{"compound": "zinc nitride (ZnN6)", "space_group": "C2", "system": "(001) biaxial strain, ε_∥ = -2.4%, ε_⊥ = 0", "method": "DSH", "calculated smallest direct gap [eV]": 6.576}
{"compound": "rubidium scandium telluride (RbScTe2)", "space_group": "P63/mmc", "system": "(0001) biaxial strain, ε_∥ = +1.6%, ε_⊥ = 0", "method": "hybrid DFT (HSE06)", "calculated smallest direct gap [eV]": 2.370}